DFT results

Crystal; Space group; System; experiment; Method; Valence band maximum below the vacuum level [eV]
ZnTe; P63mc; (10-10) surface, 3.7 Å film; ZnTe (phase not stated): ionisation energy = 5.76 eV (photothreshold); GGA-PBEsol; 5.44